First-principles data

1. Zn3ZrSc [#63], (001) slab, d_slab = 8.5 Å: GGA-PBEsol density of states within about 0.2 eV of the Fermi level 1.311 states/eV per atom
2. InZr4Hf [#10]: r²SCAN bulk modulus 99 GPa